HSE06 hybrid DFT gives a (001) slab of orthorhombic V-Rh compound V₂Rh₃ (space group Immm) (t_film = 20.6 Å) a N(E) within ~0.2 eV of EF of 0.694 states/eV per atom.
HSE06 hybrid DFT predicts that the (010) surface of Hf6C5O (space group C2/m) (14.6 Å film) has a N(E) within ~0.2 eV of EF of 0.221 states/eV per atom.
rev-vdW-DF2 predicts that a (100) slab of tetragonal Co-Ni-Cu compound CoNiCu (space group P4/nmm) (t_film = 6.2 Å) has a N(E) within ~0.2 eV of EF of 0.877 states/eV per atom, a spin polarization near the Fermi level of -58.85 % and a maximum spin magnetic moment on a single atom of 1.823 Bohr magnetons.
AM05 predicts that a (010) slab of monoclinic Pd-Cu-Sn compound Pd₄CuSn (space group C2/m) (t_film = 4.3 Å) (remark: doubtful) has a N(E) within ~0.2 eV of EF of 0.593 states/eV per atom.